Computed values

[G0W0@ωB97X-D3(BJ)//ωB97X-D3(BJ)] gaseous RuCl2(CO)3, name: tricarbonyldichlororuthenium (remark: not checked against measurements): binding energy of occupied level 1 counted down from the HOMO, degenerate levels counted once = 9.8 eV, binding energy of occupied level 2 counted down from the HOMO, degenerate levels counted once = 10.0 eV, binding energy of occupied level 3 counted down from the HOMO, degenerate levels counted once = 10.3 eV, binding energy of occupied level 4 counted down from the HOMO, degenerate levels counted once = 10.6 eV, binding energy of occupied level 5 counted down from the HOMO, degenerate levels counted once = 11.8 eV, binding energy of occupied level 6 counted down from the HOMO, degenerate levels counted once = 12.0 eV
[HSE06 on r²SCAN geometries] amorphous indium gallium zinc oxide with an atomic ratio of In:Ga:Zn = 3:2:1, H on metal at an O vacancy holding one H (charge +1) (remark: such values missed their lab check, which had only other elements; a learned potential made the glass; some sites include a lasting rearrangement of the glass): average absolute quadrupolar coupling constant C_Q of H-2, 6 sites bonded to 1 In and 1 Ga = 0.064 MHz
[r²SCAN+rVV10] a 2-atom Ta cluster on α-cristobalite SiO2(101) with 2.4 OSiMe3 and 2.4 OH per nm², lowest flat-lying form (remark: may include a change of the surface itself; an atom lies within the surface; the flat form isn't level): minimum intra-cluster Ta-Ta bond length = 2.33 Å, distance to the nearest surface H atom = 1.96 Å, Bader charge transfer from the cluster to the support (positive when the cluster loses electrons) = 1.13 e, cluster-projected net spin moment, Hirshfeld scheme = 0.0 μB, cluster–substrate binding energy excluding the relaxation of the detached cluster (positive = bound) = 2.40 eV
[HSE06 ΔSCF on r²SCAN+rVV10 geometries] amorphous HfO2 with 6.7 OH per nm², O atom (bonded to H and Si, and to Hf of the surface; donating an H bond to O) of intact adsorbed SiMe3(OH), coverage 0.84 per nm² (remark: not checked against measurements; one small patch, and a learned potential made the glass): core-level O 1s binding-energy shift (relative to O bonded to H and Si in gaseous SiMe3(OH)) = -1.22 eV
[harmonic transition-state theory on RPBE//rev-vdW-DF2] reaction Ru(EtCp)(dmpd)* → Ru(dmpd)* + (EtCp)* on Ru(10-15) precovered with 5.9 CO per nm², 1.69 nm² cell, dmpd: 2,4-dimethylpentadienyl (remark: any barrier to entering the layer is left out; no saddle was found on the path; may be too fast, as any rise to the separated fragments isn't counted): log10 of the reactive sticking coefficient at 300 °C, neglecting site blocking by the layer = -13.3
[ωB97M-V with measured sublimation enthalpies] the reaction PtF6(g) + 3/2 CH3OH(g) → Pt(s) + 3/2 CO(g) + 6 HF(g) (remark: this method missed its lab check): ΔH_rxn(298 K) = -9.72 eV
[HSE06 on r²SCAN geometries] amorphous indium gallium zinc oxide with an atomic ratio of In:Ga:Zn = 1:3:6, O atom (bonded to 2 In and 2 Zn; 2.61 Å from the defect) at interstitial H (charge -1; as H on metal; nearest metals Zn at 1.6 Å, Zn at 1.8 Å, Ga at 2.5 Å, Zn at 3.1 Å and In at 3.2 Å) (remark: such values missed their lab check; a learned potential made the glass; usually not the lowest form at this charge; the sign means little, as η is near 1): NQCC C_Q for ¹⁷O = 2.61 MHz
[r²SCAN+rVV10] SiO2 glass with six Si atoms per OH group (represented by Si36O75H6), reaction Si-O + H2S → Si-SH + H-O of one molecule with one Si-O bond, attack on the Si of an SiO4 unit at one 1.61 Å bond chosen for a low saddle point, leaving O shared by 2 Si with a bridging angle of 140° (remark: barely checked against measurements; the glass is a bond-switching model; probably about 0.2 eV too low, to judge by coupled cluster on molecules; the highest of 2 saddles): barrier height ΔE‡ relative to the infinitely separated molecule and glass = 1.08 eV, reaction barrier measured from the molecule's most stable state beside the bond = 1.58 eV
[PBEsol on rescaled r²SCAN geometries] TaN (tantalum mononitride) (space group P-62m, #189), cleavage along the (11-20) plane, ε-phase, cleavage through a 1.58 Å interlayer gap giving N and Ta terminations on the two halves (remark: not checked against measurements; may be of another magnetic state): sum of the unrelaxed surface energies of the two cleavage faces (γ1 + γ2) = 6.60 J/m^2, σ_max of the rigid traction–separation curve (estimated at the r²SCAN peak position) = 56.8 GPa
[HSE06 ΔSCF] Si3N4 capped with SiO2, N atom (bonded to 3 Si at 1.70 to 1.82 Å; 2.8 Å from the defect's centre; 1.6 Å into the amorphous Si3N4 from the interface) at an N dangling bond (backed by two Si) with Se in place of the N (charge +1; spin moment 1 μB; 4.2 Å into the amorphous Si3N4 from the interface) in a stack (remark: atoms' shifts narrowly missed their lab check; one small model of the interface; the mean of any spin-split line): change in the same atom's N 1s binding energy on introducing the defect = 0.28 eV
[PBEsol on r²SCAN geometries] substitutional K on the Ru site in amorphous Ru50Zr50, averaged over sites (remark: not checked against measurements; a learned potential made the glass; some hops differ from the host atom's; sites were chosen for an easy hop of the host's atom): Eb(solute–V_Ru), neighbouring pair, positive for attraction = 0.99 eV
[rev-vdW-DF2] surface reaction BH3_ads → BH2_ads + H_ads on Mo(321) with 10.8 × 10¹⁴ cm⁻² of preadsorbed F, simulation cell of 1.11 nm² in the surface plane (remark: this method missed its lab check on clean surfaces' barriers; any barrier to entering the layer is left out): TS energy vs. gas-phase reactant = -1.43 eV
[DFT-r2SCAN] amorphous indium gallium zinc oxide with an atomic ratio of In:Ga:Zn = 2:1:2, Ga atom (bonded to 4 O; 3.21 Å from the defect) at an O vacancy holding two H (charge +2; as one H on metal and a hydroxyl; the missing O was bonded to 1 In, 1 Ga and 1 Zn; nearest metals Ga at 1.7 Å, In at 2.3 Å, Zn at 2.4 Å, In at 3.3 Å and Zn at 3.4 Å) (remark: such values missed their lab check; a learned potential made the glass): ⁷¹Ga C_Q = -14.0 MHz, quadrupolar asymmetry = 0.34
[harmonic transition-state theory on rev-vdW-DF2] surface reaction CH2C(O)O(ads) + O(ads) → CHC(O)O(ads) + OH(ads) on Rh(100) (remark: this method missed its lab check on barriers): common logarithm of the rate constant of the forward reaction in s⁻¹ per site, at 200 °C and unit coverages = 0.2, common logarithm of the rate constant of the forward reaction in s⁻¹ per site, at 300 °C and unit coverages = 2.4, common logarithm of the rate constant of the forward reaction in s⁻¹ per site, at 400 °C and unit coverages = 3.9, log10(k_rev/s⁻¹) at 300 °C, per site at unit coverages = 3.2
[B3LYP-D4/C-PCM] third transition state in the aqueous cleavage of the Si-N bond of Si(OSiH3)2(NH2)-NHSiH3 (a cluster model of silicon oxynitride) by water (helped by NH3), 3 further explicit waters, etchant at 1 mol/L, associative path; at this point: H transfer: distance between the central Si and the leaving N = 1.735 Å, magnitude of the imaginary vibrational frequency = 737 1/cm
[DFT-HSE06] fluorite cerium dioxide, Rh replacing Ce (remark: less sure for a partly filled d or f shell; r2SCAN misplaces the host's 4f levels; the host's gap may be too narrow): transition level ε(+6/+5) measured from the VBM = 0.79 eV, transition level ε(+6/+5) measured down from the CBM = 2.84 eV, transition level ε(+5/+4) measured from the VBM = 1.04 eV, transition level ε(+5/+4) measured down from the CBM = 2.59 eV, transition level ε(+4/0) measured from the VBM = 1.67 eV, transition level ε(+4/0) measured down from the CBM = 1.96 eV
[DFT-r2SCAN] cubic Y2O3 (space group Ia-3), Ca on Y's site next to N on O's site, in its lowest form at each charge (remark: the supercell may bias an open shell's anisotropy; not checked against measurements): lowest diagonal component of the elastic dipole tensor in its principal axes, for charge state +2 and a Fermi level at the valence band edge (positive if it swells the crystal) = 2.9 eV, intermediate principal component of the defect elastic dipole in charge state +2, Fermi energy at the valence-band maximum, positive for a defect that expands the host = 9.1 eV, P1 in the +2 charge state for EF = Ev (elastic dipole principal values ordered P1 ≥ P2 ≥ P3, positive for dilatation of the crystal) = 11.3 eV
[DFT-r2SCAN] polar Pca2₁ phase of ZrO2 with 12.5 cat.% Sc and 6.25 cat.% W, mechanically free, single Zr26Sc4W2O64 SQS, monodomain, long axis as 1, polarization as 3, sign of P taken from the fluorite reference (remark: not checked against measurements): elastic stiffness C44 = 80 GPa, elastic stiffness C55 = 67 GPa, elastic stiffness C66 = 105 GPa
[r²SCAN on r²SCAN+rVV10 geometries] hydroxylated rutile SnO2(110), with 4.7 terminal OH and 4.7 bridging OH per nm², O atom (in CHO2; bonded to C; accepting an H bond from O) of the adsorbed product of the step OH* + HCOOH → O2CH* + H2O, coverage 0.78 per nm² (remark: the product may have lower forms): Bader atomic charge q(O) in the electronic ground state = -1.21 e, Bader charge on O in the core-hole state, including the charge of the hole = -0.68 e, increase in the adsorbate's Bader electron population with the core hole (an overestimate of the charge transfer) = 0.21
[RPBE on rescaled r²SCAN geometries] Al3Zr (zirconium trialuminide) (space group I4/mmm, #139), free-standing [100] nanowire (d = 0.62 nm), D0₂₃ structure, repeat unit Al5Zr2 (7 atoms): DOS at EF = 0.693 states/(eV atom)
[DFT-r2SCAN] Mg-doped InAlP2 (P-4m2, 3.12% of Al sites substituted, 3.4×10²⁰ cm⁻³), non-SOC calculation, ordered alloy host at its undoped r2SCAN lattice constants, periodic neutral impurity array (remark: the same calculation in HSE06 missed its lab check): rigid-band c-axis hole optical mass of the dopant-free host at the same carrier concentration = 0.715 m_0, optical effective mass perpendicular to the c axis of the undoped host in the rigid-band approximation at the same hole concentration = 0.541 m_0
[HSE06 ΔSCF] amorphous-Al2O3/β-Ga2O3(-201) stack, O atom (bonded to 4 Ga at 1.85 to 2.17 Å; 5.0 Å from the defect's centre; 3.4 Å into the β-Ga2O3 from the interface) at an O vacancy (charge 0; 3.1 Å into the β-Ga2O3 from the interface) in a stack (remark: atoms' shifts narrowly missed their lab check; one small model of the interface; the glass has partly ordered): O 1s core-level binding-energy shift vs. the mean line in undefected β-Ga2O3 = 0.04 eV
[rev-vdW-DF2] SiH3 adsorbed on the Ru/Si-terminated (110) facet of RuSi with CsCl-type structure at an Si precoverage of 14.4 per nm², simulation cell of 0.97 nm² in the surface plane (remark: the surface itself rearranges): shortest Si(adsorbate)–Si(surface) bond length = 2.35 Å, intramolecular Si–H bond length of the adsorbed species = 1.50 Å
[r²SCAN+rVV10] solid FeCl2 (space group C2/m), etch reaction FeCl2(s) + 2 CO(g) → FeCl2(CO)2(g): net reaction energy per atom removed = 0.32 eV